Calculated properties

Task: estimate the HSE06 + transition-state theory with r2SCAN prefactors result for an interstitial H2 molecule in amorphous In-Ga-Zn oxide (In:Ga:Zn = 1:3:2) (mean over sites beside voids) (remark: a learned potential made the glass; not checked against measurements).
Answer: log10 of the lowest-barrier hop rate per second for H2 migration, charge 0, at 100 °C -0.9, log10 of the lowest-barrier hop rate per second for H2 migration, charge 0, at 250 °C 2.9 and log10 of the lowest-barrier hop rate per second for H2 migration, charge 0, at 400 °C 5.0

Task: estimate the HSE06-D3//r2SCAN+rVV10 result for CoCp(CO)2 adsorbed on fluorinated wurtzite ZnO(10-10), with 11.9 F per nm² (molecular adsorption, coverage 0.75 nm⁻²) (remark: not checked against measurements; the surface is metastable, as it has a lower form; a bond of the surface opens).
Answer: adsorption energy E_ads (negative = exothermic) -1.15 eV

Q: What does RPBE-D3//r2SCAN+rVV10 give for CHF3/a-InGaZnO4, clean amorphous surface (molecular adsorption, coverage 0.86 nm⁻²) (remark: not checked against measurements; one small patch, and a learned potential made the glass)?
A: The adsorption energy E_ads (negative = exothermic) is -0.47 eV.

Task: estimate the RPBE ΔSCF on r2SCAN+rVV10 geometries result for an S atom (bonded to H and C, and to Co of the surface) of intact adsorbed MeSH on bare CoSi2(111), ending in a Si-Co-Si trilayer (coverage 0.91 per nm²) (remark: not checked against measurements).
Answer: core-level S 2p3/2 binding-energy shift (relative to S bonded to H and C in gaseous MeSH, after adding the adsorbate-free surface's work function) -0.71 eV

Task: estimate the one-shot HSE06 on r2SCAN+rVV10 orbitals and geometries result for a freestanding (10-10)-oriented film of wurtzite AlN (P63mc, 6 cation layers thick) (pristine surfaces, ε_biaxial = +2%) (remark: this method missed its lab check; the k-mesh can miss a band edge).
Answer: ionisation energy from the bulk band edge (mean of both faces) 6.97 eV

Task: estimate the PBEsol ΔSCF on r2SCAN+rVV10 geometries result for a surface O atom (bonded to 2 H and Si; donating an H bond to O; level with the adsorbate-free surface's top heavy atom) beside reacted HBr (split into Br (with no bond to the surface) and H (on O)) on Si(100)-(2×1), with one OH and one H on each dimer, and every OH on the same side of the row (coverage 0.85 per nm²) (remark: its lab check passed, but had no case like this; other products may be lower).
Answer: O 1s BE (vs. E_vac of the adsorbate-free surface, one-point calibration to experiment) 538.12 eV

Task: estimate the PBE0-D3(BJ)//ωB97X-D3(BJ) result for the gas-phase electron-impact dissociative ionization e + RhF(CO)3 → Rh(CO)3⁺ + F + 2e (remark: not checked against measurements).
Answer: thermodynamic threshold (T = 0 K) 11.65 eV

Task: estimate the r2SCAN + harmonic transition-state theory result for a regular Hf-O bond near the interface of monoclinic HfO2(001) on amorphous SiO2 (0.3 Å into the monoclinic HfO2 from interface 1, total charge 0, reaction: Hf-O + HF → Hf-F + H-O) (remark: one path at one site in one model; the bonds that change differ from those named; only H's modes are counted, with one too many at the saddle; no tunnelling; not checked against measurements).
Answer: KIE (kH/kD) of the forward reaction at 125 °C 2.6, KIE (kH/kD) of the forward reaction at 400 °C 1.6, kinetic isotope effect on the reverse rate constant, kH/kD, at 125 °C 2.9 and kinetic isotope effect on the reverse rate constant, kH/kD, at 400 °C 1.8

Q: What does ωB97X-D3(BJ) give for gaseous MgCl(NMe2)⁺ (doublet, cation of: chloro(dimethylamido)magnesium)?
A: The zero-point energy is 2.225 eV.

Q: What does r2SCAN+rVV10//rev-vdW-DF2 give for the CH2C(O)CHNCH2O* + O* → CH2C(O)CHNCHO* + OH* step on the (111) surface of Cu (remark: the same calculation in rev-vdW-DF2 missed its lab check)?
A: The Ea relative to separately adsorbed reactants is 0.98 eV.

Q: What does ωB97M-V//ωB97X-D3(BJ) give for the gas-phase dissociation SnH2(OMe)2⁺ → SnH2(OMe) + OCH3⁺ (rearranged) (remark: not checked against measurements)?
A: The dissociation energy (T = 0 K) is 1.34 eV.

Task: estimate the B2GP-PLYP-D3(BJ)//ωB97X-D3(BJ) result for the gas-phase ion-pair formation e⁻ + Hf(OMe)3(SMe) → Hf(OMe)2(SMe)⁺ + OCH3⁻ + e⁻ (remark: not checked against measurements).
Answer: thermodynamic threshold (T = 0 K) 9.76 eV

Q: What does r2SCAN-D4//ωB97X-D3(BJ) give for the gas-phase dissociative ionization e⁻ + Si(O)HBr → SiOBr⁺ + H + 2 e⁻ (remark: not checked against measurements)?
A: The thermodynamic threshold (T = 0 K) is 12.47 eV.

Task: estimate the PBEsol on r2SCAN geometries result for Se_Pt at the ISF on the (111) plane in platinum (Pt) (space group Fm-3m, No. 225) (remark: not checked against measurements; a lower structure may be missing; may be too low, as whole planes slid).
Answer: segregation energy at the site closest to the fault plane (negative = bound) -0.503 eV

Q: What does ωB97X-D3(BJ) give for gaseous TiCl3(NEtMe) (name: trichloro(ethylmethylamido)titanium)?
A: The zero-point energy is 3.153 eV.

Q: What does DFT-LDA give for wurtzite GaN with Sc on 41.7% of the cation sites, with the dopants confined to every second basal plane (stress-free, Ga28Sc20N48 cell, uniform polarization reversal through the layered hexagonal structure) (remark: not checked against measurements)?
A: The switching barrier Eb is 133.3 meV per formula unit and the end-point energy difference of the switching path (final minus initial) at fixed dopant arrangement is 0.2 meV per formula unit.

Q: What does r2SCAN+rVV10//rev-vdW-DF2 give for CHCHO(a) → C2H2(a) + O(a) on the Rh(211) facet (remark: not checked against measurements; the slab's lower magnetic state isn't used)?
A: The reaction energy relative to isolated adsorbed species, without coadsorbate interactions is -0.64 eV.

Task: estimate the rev-vdW-DF2 result for a parallel bilayer of CdI2-type PbCl2 on InSe in AbbA BcA stacking (sites lettered from the bottom, anions in capitals, strained to a common lattice) (remark: not checked against measurements).
Answer: electrostatic potential jump from the vacuum below to the vacuum above 76.1 mV, rigid-layer shear mode frequency 12.8 cm-1 and out-of-plane rigid-layer mode frequency 23.7 cm-1

Task: estimate the CCSD(T)//ωB97X-D3(BJ) result for the gas-phase abstraction BBr3 + CH3 → BBr2 + CH3Br (remark: the same calculation in ωB97M-V missed its lab check on activation energies; the saddle lies below the separated products; its basis overbinds saddles with such heavy atoms, so the barrier is probably too low).
Answer: Δ‡H at 298 K (doublet PES, referenced to separated reactants) 114.4 kJ mol⁻¹

Task: estimate the r2SCAN meta-GGA result for C15 NaPt2 (space group Fd-3m) (r2SCAN structure).
Answer: vF (Fermi-surface average) 8.18 ×10⁵ m/s

Task: estimate the scalar-relativistic LDA result for a single gas-phase pair of neutral He and Ca atoms (lowest electronic state found, relative to the separated-atom limit) (remark: not checked against measurements).
Answer: V(r = 2 Å) 0.603 eV, V(r = 2.2 Å) 0.419 eV, V(r = 2.4 Å) 0.299 eV, V(r = 2.6 Å) 0.208 eV, V(r = 2.8 Å) 0.139 eV and V(r = 3 Å) 0.088 eV

Q: What does r2SCAN+rVV10 in VASP give for AlCl3/(2×1)-O/W(110) with half a monolayer of threefold-site O (molecular adsorption, coverage 0.88 nm⁻²) (remark: not checked against measurements; counts from the monomer, though the vapour can be largely dimers; at best metastable, as a reacted form is lower in r2SCAN+rVV10)?
A: The adsorption energy E_ads (negative = exothermic) is -1.96 eV.

Task: estimate the LDA on PBEsol geometries result for amorphous W80P20 (melt-quenched) (remark: a learned potential made the glass).
Answer: density of states at the Fermi level 0.65 states/(eV atom)

Q: What does rev-vdW-DF2 give for C migration at Ir(111) (toward the bulk) (1.7 C/nm², most stable site at depth ≤ 2.15 Å → most stable site at 2.15–4.3 Å depth)?
A: The effective barrier for the overall process, ZPE not included is 2.98 eV, the zero-point energy correction to the barrier is 0.02 eV and the ν0(300 °C) is 5.8e+12 s⁻¹.